Computed values

Within r²SCAN, Na8SeO3 in Pm-3m (remark: doubtful: the cell and its end members may not have kept one structure) is found to have an energy of mixing from Na2Se and Na2O in the Fm-3m structure of 106.1 meV/atom.